Computed values

ScCr$_2$Al$_4$ (space group I4/mmm)
functional: r²SCAN
Sc 3d orbital occupancy per atom: 2.0
occupied Sc 3d band center relative to the Fermi level: -1.79 eV
Cr 3d orbital occupancy per atom: 5.1
occupied Cr 3d band center relative to the Fermi level: -2.53 eV
Al 3p orbital occupancy per atom: 2.4
occupied Al 3p band center relative to the Fermi level: -3.56 eV

Ac3InO6 (space group Cmc21)
functional: r²SCAN
Ac 5f orbital occupancy per atom: 0.4
VBM-referenced center of mass of the occupied Ac 5f partial DOS: -1.20 eV
O 2p orbital occupancy per atom: 4.8
VBM-referenced center of mass of the occupied O 2p partial DOS: -1.21 eV

NiInSb (space group F-43m)
functional: r²SCAN
Ni 3d orbital occupancy per atom: 9.0
occupied Ni 3d band center relative to the Fermi level: -2.15 eV
In 5s orbital occupancy per atom: 1.3
occupied In 5s band center relative to the Fermi level: -6.06 eV
In 5p orbital occupancy per atom: 2.0
Sb 5s orbital occupancy per atom: 1.6

ScCoRuP2 (space group I-4m2)
functional: r²SCAN
P 3p orbital occupancy per atom: 3.6
occupied P 3p band center relative to the Fermi level: -5.80 eV